Simulation summary

Within HSE06, H_i in low-density a-InGaZnO4 (ρ = 4.75 g/cm³) (mean over 3 sites with 1 In + 1 Ga + 1 Zn around the hydroxyl's O, Fermi level at the conduction band minimum, against ½H2) (remark: a learned potential made the glass; not checked against measurements) is found to have an E_form, charge state +1 of -0.43 eV. An N atom (in C2H6N; bonded to 2 C, and to C of the surface) of reacted Sn(NMe2)4 (split into C7H21N3Sn (with CH3 from the slab, with no bond to the surface) and C2H6N (on Si)) on α-cristobalite SiO2(101) surface with 4.9 Si-CH3 groups per nm² (adsorption density 0.61 nm⁻²) was studied in PBEsol ΔSCF on r2SCAN+rVV10 geometries (remark: its lab check passed, but had no case like this; other products may be lower), where its N 1s BE (vs. E_vac of the adsorbate-free surface, one-point calibration to experiment) equals 404.94 eV.